Computed values

| formula | symmetry | system | theory | remark | result |
|---|---|---|---|---|---|
| amorphous In-Ga mixed oxide with a molar In-to-Ga ratio of 2:1 | - | O atom (bonded to 2 In and 1 Ga; 3.88 Å from the defect) at interstitial H (charge +1; as a hydroxyl; nearest metals In at 2.5 Å, In at 2.5 Å, In at 2.6 Å, In at 2.9 Å and Ga at 3.0 Å) | LAK on r2SCAN geometries | such values missed their lab check; a learned potential made the glass | quadrupole coupling C_Q of ¹⁷O 5.15 MHz |
| fluorinated wurtzite ZnO(10-10) slab, 11.9 F per nm² | - | B atom (in B2H6; bonded to 3 H, and to O of the surface) of reacted B2H6 (rearranged), coverage 0.75 × 10¹⁴ cm⁻² | HSE06 ΔSCF on r2SCAN+rVV10 geometries | its lab check passed, but had no case like this; the surface is metastable, as it has a lower form; other products may be lower | core-level B 1s binding energy (from the vacuum level of the adsorbate-free surface, calibrated to one measured line) 196.66 eV |
| cleavage of CH3C(CH2)CH2* into CH3C(CH)CH2* and H* on the Al/Cu-terminated (101) surface of θ-phase CuAl2 | - | - | harmonic transition-state theory on rev-vdW-DF2 | this method missed its lab check on barriers | log10 of the backward rate constant in s⁻¹ (300 °C, per site at unit coverages) 4.8 |
| Ni(111) with an adatom | - | reaction Ni(CO)2* + CO(g) → Ni(CO)3* at the added Ni atom (originally bonded to 3 Ni), 1.30 nm² surface cell | RPBE//r2SCAN+rVV10 | not checked against measurements; a ligand lies nearer to the terrace than to the adatom; a state may be metastable | reaction energy of the ligand's uptake -0.97 eV |
| zircon-type HfSiO4 | - | Y(Hf), charge 0, spin 1/2, about C1 symmetry, nucleus: O with 1 Si at 1.60 Å, 1 Hf at 2.14 Å and 1 Y at 2.36 Å, 2.45 Å from the atom with the most spin | r2SCAN on HSE06 geometries | the defect's images may have set the spin's place; in a test radical the isotropic part was over 25% off the all-electron value | isotropic ¹⁷O hyperfine coupling a -8.09 MHz; axial ¹⁷O hyperfine coupling b (A∥ = a + 2b) -14.8 MHz |
| amorphous InGaZnO4 | - | hydroxyl's O at interstitial H (charge +1) | LAK with a full core hole on r2SCAN geometries | such values missed their lab check; a learned potential made the glass; some sites aren't minima in HSE06; some sites include a lasting rearrangement of the glass | shift of the onset of the O K-edge absorption (relative to the same atom without the defect, highest of 66 sites) 2.87 eV; scatter (1σ) of the shift of the onset of the O K-edge absorption (over 66 sites) 0.36 eV; shift of the onset of the O K-edge absorption (relative to the same atom without the defect, mean over the 4 sites where it's bonded to 2 In) 1.50 eV; shift of the onset of the O K-edge absorption (relative to the same atom without the defect, mean over the 7 sites where it's bonded to 2 In and 1 Ga) 2.06 eV |
| Ti(N(CH3)2)2Cl2 adsorbed on Al-terminated Al3Ti(110) precovered with 17.1 Al per nm² | - | surface cell area 1.4 nm² | rev-vdW-DF2 | - | shortest bond from adsorbate Ti to surface Al 2.76 Å; shortest bond from adsorbate N to surface Al 2.08 Å; shortest bond from adsorbate Cl to surface Al 2.47 Å; longest Ti-N bond length within the adsorbate 2.06 Å; longest C-N bond length within the adsorbate 1.49 Å; longest Ti-Cl bond length within the adsorbate 2.47 Å |
| amorphous In-Ga oxide (In:Ga = 3:1) | - | O atom (bonded to 2 In and 1 Ga; 3.99 Å from the defect) at interstitial H (charge -1; as a hydroxyl; nearest metals In at 2.5 Å, Ga at 2.7 Å, In at 2.8 Å, In at 2.8 Å and In at 3.1 Å) | r2SCAN meta-GGA | such values missed their lab check; a learned potential made the glass; metals trap two of the electrons, and in HSE06 such forms are almost never as stable as charge +1 | quadrupole coupling C_Q of ¹⁷O 4.37 MHz; field-gradient asymmetry η 0.54 |
| amorphous oxide with a metal composition of In:Ga:Zn = 1:2:1 | - | O atom (bonded to 2 Ga and 1 Zn; 3.25 Å from the defect) at an O vacancy (charge 0; the missing O was bonded to 2 Ga and 1 Zn; nearest metals Ga at 1.6 Å, Ga at 1.9 Å, Zn at 2.6 Å, Ga at 3.0 Å and Ga at 3.1 Å) | LAK on r2SCAN geometries | such values missed their lab check; a learned potential made the glass | quadrupole coupling C_Q of ¹⁷O 5.03 MHz |
| hydroxylated hexagonal La2O3(0001) (10.0 OH/nm²) | - | C atom (in C3H7AlO; bonded to H, O and 2 C) of the adsorbed product of the step O-H* + O-AlMe(OiPr)* → (O)2Al(OiPr)* + CH4 (earlier: AlMe2(OiPr) monomer binds at O-H and loses Me as CH4), coverage 0.83 × 10¹⁴ cm⁻² | r2SCAN ΔSCF on r2SCAN+rVV10 geometries | its lab check passed, but had no case like this; one of several forms of this termination; the surface is metastable, as it has a lower form; the product may have lower forms; a little less sure, as it converged slowly | core-level C 1s binding energy (from the vacuum level of the adsorbate-free surface, calibrated to one measured line) 290.56 eV |
| isolated Ru adatom at a close-packed step edge of V(110) | - | - | r2SCAN+rVV10 | this method missed its lab check on barriers | hopping barrier on the upper terrace 0.311 eV; barrier for descending the step by a hop, from its upper edge 1.860 eV; Ehrlich-Schwoebel barrier by a hop (descent saddle less terrace saddle) 1.832 eV; barrier for descending the step by exchange, from its upper edge 0.304 eV; Ehrlich-Schwoebel barrier by exchange (descent saddle less terrace saddle) 0.276 eV |
| slab model of the orthorhombic Pca21 HfO2 (101) surface (free-standing, 8 cation layers) | - | bulk P ∥ c, 1×2 cell, 1 × [F⁻(ads) on the +P face, substitutional F_O on the −P face] per 73 Å² cell | LDA on r2SCAN+rVV10 geometries | not checked against measurements; includes the effect of the field from its faces' net charge; the bare film is only metastable | energy change from the bare film (per pair of charges put on the faces, taking up HF and giving off H2O, negative if favorable) -4.714 eV |
| (100)-oriented MgO with a clean surface | - | reaction Mg(SCH3)2* + 2 H* (on O) → Mg vacancy holding 2 H + Mg(SCH3)2(g) at a top Mg atom (originally bonded to 5 O), 1.41 nm² surface cell | r2SCAN+rVV10 | not checked against measurements; a state may be metastable | desorption energy of the etch product 3.65 eV |
| reaction Si3H8* → SiH3SiHSiH3* + H* on Ru/Si-terminated CsCl-type RuSi(110) precovered with 12.3 O per nm² | - | surface cell area 0.97 nm² | rev-vdW-DF2 | this method missed its lab check on clean surfaces' barriers; the layer has a lower arrangement that the search missed; the barrier may be too high, as the path starts above the reactants' lowest state; the surface itself rearranges; counts from the reactant's rearranged layer; the top may be too high, as its layer is in a higher form than the reactant's; the search may have missed a lower arrangement of the layer; may include a further rebuilding of the surface; a lower path, on which other bonds change too, may exist; the clean surface was searched harder than the layer; it binds differently on the clean surface | energy of the transition state less that on the clean surface, both relative to the gas 3.26 eV |
| zinc-blende GaAs | F-43m, no. 216 | Zn(Ga)–H(i) pair, charge 0, atom: Zn with 1 H at 1.87 Å and 3 As at 2.38 to 2.39 Å, part of the defect | r2SCAN meta-GGA | - | Bader charge of Zn (ground state) 0.54 e |
| alpha-Al2O3 | R-3c | Hf on Al's site next to interstitial H, net spin 1 μB at charge -1 and 0 μB at charge -2, in a metastable form at charge -1 | r2SCAN meta-GGA | such values missed their lab check | relaxation energy (charge -1, from the geometry of charge -2) 1.68 eV; relaxation energy (charge -2, from the geometry of charge -1) 1.64 eV |
| amorphous oxide with a metal composition of In:Ga:Zn = 3:1:1 | - | Zn atom (with a share of the trapped electrons; neighbours O at 1.96, 1.97 and 2.18 Å; nearest metal Zn at 2.51 Å; 1.55 Å from the defect) at an O vacancy with one H 2.1 Å away (charge -1; as H on metal; the missing O was bonded to 1 In and 3 Zn; the metals nearest to the vacant site are Zn at 1.6 Å, Zn at 1.9 Å, In at 2.0 Å, Zn at 2.7 Å and Zn at 3.3 Å) | r2SCAN meta-GGA | such values missed their lab check; a learned potential made the glass; it may ionize in a larger cell; metals trap two of the electrons, and in HSE06 such forms are almost never as stable as charge +1 | quadrupole coupling C_Q of ⁶⁷Zn 19.5 MHz; field-gradient asymmetry η 0.18 |
| thermal ALD of NiAl on Al-terminated NiAl(100) from Ni(CH2CHCH2)Cp, then Al(CH3CH(CH2)CH3)3 | - | doses: 10 Pa for 2 s then 100 Pa for 10 s, with 5 s purges | a mean-field microkinetic model on rev-vdW-DF2 (worse than guessing on published processes) | this model missed its lab check; growth from the precursor alone may be false; the precursor already loosens a ligand as it lands; the model has no sink for the precursor's carbon, so any that stays limits growth; no growth of NiAl, with solid C favoured; that may be false, as this functional puts deposition too far uphill; the co-reactant alone keeps depositing its own metal; a gap in growth may be false, as a full layer can jam in the model | net Al growth per cycle (400 °C) 0.00 atoms/nm²; net Ni growth per cycle (400 °C) 0.0069 atoms/nm² |
| wurtzite GaN | P63mc, no. 186 | Si(Ga)–Vac(Ga) pair, net spin moment: 1 μB for charge -1, 0 μB for charge -2 | HSE06 hybrid DFT | such barriers missed their lab check, and real ones can be far lower | classical capture barrier from the configuration-coordinate curves (electron capture at charge -1) 0.17 eV; Marcus capture barrier (electron capture at charge -1) 0.22 eV; Marcus capture barrier (hole capture at charge -2) 0.66 eV |
| amorphous In-Zn mixed oxide with a molar In-to-Zn ratio of 2:1 | - | O atom (bonded to 2 In and 2 Zn at 1.89 to 2.19 Å), pristine structure from quench run 5 | r2SCAN meta-GGA | such values missed their lab check; a learned potential made the glass | quadrupole coupling C_Q of ¹⁷O 2.15 MHz; field-gradient asymmetry η 0.55 |
| gas-phase dissociative electron attachment e⁻ + ZnMe(iBu) → ZnMe + iBu⁻ | - | - | CCSD(T)//ωB97X-D3(BJ) | not checked against measurements | thermochemical threshold energy at 0 K 3.05 eV |
| bilayer of GaSe-type Ga2SSe (S-Ga-Ga-Se from the bottom) on GaSe in AbbA AccA stacking | - | sites labeled bottom to top, uppercase for anions and lowercase for cations, strained to the same lattice parameter | optB86b-vdW | not checked against measurements; sensitive to the choice of valence shells | energy relative to AbbA BaaB stacking 67.79 meV per unit cell; interlayer spacing between the facing atomic planes 3.795 Å |
| Ge-N scission by HF at an oxidized Ge nitride surface (aqueous, cluster model GeF3-NHGe(OH)3) | - | 1 M etchant, 3 more waters treated explicitly, associative channel | PBE0-D3(BJ)/SMD//B3LYP-D4 | this method missed its lab check; in ωB97M-V/SMD it lies below a neighboring minimum, so is no barrier from that side | Gibbs energy of the second transition state relative to the separated reactants (H transfer, 25 °C) 2.4 kJ/mol; Gibbs energy of the third transition state relative to the separated reactants (2 H transfers, 25 °C) 2.4 kJ/mol |
| carbon-doped oxide (SiCOH) with one CH3 per Si (amorphous Si22C22O33H66 model) | - | reaction Si-CH3 + CH3OH → Si-OCH3 + CH4 of one molecule with one Si-CH3 bond, for one 1.84 Å Si–C bond selected for low transition-state energy, attacked Si coordinated by 3 O and 1 C, leaving C by 3 H and 1 Si, at 111°, 111° and 112° to the breaking bond | transition-state theory on r2SCAN+rVV10 | not checked against measurements; the glass is a bond-switching model; no tunnelling or back reaction | log10 of the prefactor in s⁻¹ (including the zero-point term, 25 °C) 13.9; log10 of the rate constant in s⁻¹ (once the molecule is beside the bond, 400 °C) -2.7; log10 of the rate per bond in s⁻¹ (in equilibrium with the gas at 1 bar, 400 °C) -6.3; log10 of the prefactor in s⁻¹ (including the zero-point term, 400 °C) 12.6; log10 of the rate constant in s⁻¹ (once the molecule is beside the bond, 900 °C) 3.5; log10 of the rate per bond in s⁻¹ (in equilibrium with the gas at 1 bar, 900 °C) -1.5 |